Formula	Space group	Theory	Remark	Result
Cu2CdSiSe2S2	C2	r²SCAN	no self-trapped carrier was found	E_ST(h⁺) 0.00 eV
Sr2HfS4	No. 55	r2SCAN+rVV10	no self-trapped carrier was found	E_ST(h⁺) 0.00 eV
thortveitite-type Sc2Ge2O7	No. 12	r²SCAN	-	E_ST(h⁺) 1.42 eV; STH level depth 3.14 eV
ordered Mg0.5Cd0.25Zn0.25S	No. 121	r²SCAN	no self-trapped carrier was found	E_ST(h⁺) 0.00 eV
matlockite-type SrClF	-	r²SCAN	-	E_ST(h⁺) 1.188 eV; STH level depth 2.98 eV
Sn2(BF4)F3	P21/c	r2SCAN+rVV10	-	E_ST(h⁺) 1.58 eV; STH level depth 3.46 eV
Zn4BeS5	No. 82	r²SCAN	no self-trapped carrier was found	E_ST(h⁺) 0.00 eV
Zn2AlO2N	No. 186	r²SCAN	-	E_ST(h⁺) 0.128 eV; STH level depth 0.88 eV
ordered In0.125Al0.875N	No. 8	r²SCAN	no self-trapped carrier was found	E_ST(h⁺) 0.00 eV
Ag2GeTeS2	No. 44	r²SCAN	no self-trapped carrier was found	E_ST(h⁺) 0.00 eV
Cu2MgGeTe4	I-42m	r2SCAN+rVV10	no self-trapped carrier was found	E_ST(h⁺) 0.00 eV
InSiS3	No. 148	r2SCAN+rVV10	-	E_ST(h⁺) 0.11 eV; STH level depth 0.54 eV
AlSbO4	Pbcn	r²SCAN	-	E_ST(h⁺) 0.583 eV; STH level depth 1.58 eV
ordered CuIn0.5Al0.5SeS	No. 1	r²SCAN	no self-trapped carrier was found	E_ST(h⁺) 0.00 eV
zircon-type HfSiO4	-	r²SCAN	-	E_ST(h⁺) 0.36 eV; STH level depth 1.36 eV
Au2SiO3	P212121	r²SCAN	no self-trapped carrier was found	E_ST(h⁺) 0.00 eV
Tl2Te3	No. 15	r²SCAN	no self-trapped carrier was found	E_ST(h⁺) 0.00 eV
CsSmZnTe3	No. 63	r²SCAN	no self-trapped carrier was found	E_ST(h⁺) 0.00 eV
pyrite-type CdS2	No. 205	r2SCAN+rVV10	no self-trapped carrier was found	E_ST(h⁺) 0.00 eV
ordered Mg0.25Cd0.25Zn0.5Te	No. 121	r²SCAN	no self-trapped carrier was found	E_ST(h⁺) 0.00 eV
Cd2P2Se6	C2/m	r2SCAN+rVV10	no self-trapped carrier was found	E_ST(h⁺) 0.00 eV
CdGaSbTe	No. 160	r²SCAN	no self-trapped carrier was found	E_ST(h⁺) 0.00 eV
Li2CaHfF8	I-4	r²SCAN	-	E_ST(h⁺) 1.96 eV; STH level depth 5.35 eV
ordered BeGe0.5Si0.5N2	No. 7	r2SCAN+rVV10	no self-trapped carrier was found	E_ST(h⁺) 0.00 eV